Within r2SCAN meta-GGA, Cs₃WH₇ (Fmm2, #42) is found to have an average Bader volume of Cs of 37.6 Å³, an average Bader volume of W of 16.8 Å³ and an average Bader volume of H of 11.4 Å³.

Within r2SCAN meta-GGA, Na₂Cr₂As₂H (I4/mmm, #139) is found to have an average Bader volume of Na of 9.4 Å³, an average Bader volume of Cr of 11.7 Å³, an average Bader volume of As of 33.8 Å³ and an average Bader volume of H of 6.4 Å³.

Within r2SCAN+rVV10, C30H34 (P-1) is found to have an average Bader volume of C of 10.0 Å³ and an average Bader volume of H of 6.9 Å³.

Within r2SCAN+rVV10, C8H14Br2N2O2 (P21/c) is found to have an average Bader volume of C of 7.8 Å³, an average Bader volume of H of 5.7 Å³, an average Bader volume of O of 16.4 Å³, an average Bader volume of N of 14.1 Å³ and an average Bader volume of Br of 36.0 Å³.

skutterudite EuPt₄Ge₁₂ was studied in r2SCAN meta-GGA, where its average Bader volume of Eu equals 20.0 Å³, its average Bader volume of Pt equals 22.2 Å³ and its average Bader volume of Ge equals 18.0 Å³.

BaNi3Zn2 (P6/mmm) was studied in r2SCAN meta-GGA, where its average Bader volume of Ba equals 23.0 Å³, its average Bader volume of Ni equals 15.5 Å³ and its average Bader volume of Zn equals 13.9 Å³.

Bi₂O₂S (P3̄m1, #164) was studied in r2SCAN meta-GGA, where its average Bader volume of Bi equals 19.1 Å³, its average Bader volume of O equals 14.0 Å³ and its average Bader volume of S equals 26.1 Å³.

YZr₃Fe₈ (R3m, #160) was studied in r2SCAN meta-GGA, where its average Bader volume of Y equals 14.2 Å³, its average Bader volume of Zr equals 15.0 Å³ and its average Bader volume of Fe equals 15.6 Å³.

Within r2SCAN meta-GGA, Ba₂RhCuZn₆ (Fm3̄m, #225) is found to have an average Bader volume of Ba of 27.5 Å³, an average Bader volume of Rh of 23.2 Å³, an average Bader volume of Cu of 17.0 Å³ and an average Bader volume of Zn of 21.2 Å³.

Li5TaO5 (C2/c) was studied in r2SCAN meta-GGA, where its average Bader volume of Li equals 3.1 Å³, its average Bader volume of Ta equals 10.6 Å³ and its average Bader volume of O equals 17.3 Å³.

Within r2SCAN meta-GGA, TaVB4 (Immm) is found to have an average Bader volume of Ta of 10.9 Å³, an average Bader volume of V of 8.5 Å³ and an average Bader volume of B of 8.0 Å³.

CaLaNi₈B₂ (P6/mmm, #191) was studied in r2SCAN meta-GGA, where its average Bader volume of Ca equals 11.5 Å³, its average Bader volume of La equals 19.7 Å³, its average Bader volume of Ni equals 12.8 Å³ and its average Bader volume of B equals 7.9 Å³.

Within r2SCAN meta-GGA, Mg5PdIn2 (I4/mmm) is found to have an average Bader volume of Mg of 8.0 Å³, an average Bader volume of Pd of 55.0 Å³ and an average Bader volume of In of 34.0 Å³.

CsH₃Se₂O₈ (P2₁/c, #14) was studied in r2SCAN meta-GGA, where its average Bader volume of Cs equals 36.9 Å³, its average Bader volume of H equals 1.4 Å³, its average Bader volume of Se equals 8.8 Å³ and its average Bader volume of O equals 18.5 Å³.

Within r2SCAN+rVV10, RuHCl₅ (C2/c, #15) is found to have an average Bader volume of Ru of 12.6 Å³, an average Bader volume of H of 2.5 Å³ and an average Bader volume of Cl of 26.4 Å³.

Within r2SCAN+rVV10, Tl₃Mn₂Se₄ (C2/c, #15) is found to have an average Bader volume of Tl of 30.7 Å³, an average Bader volume of Mn of 14.0 Å³ and an average Bader volume of Se of 32.7 Å³.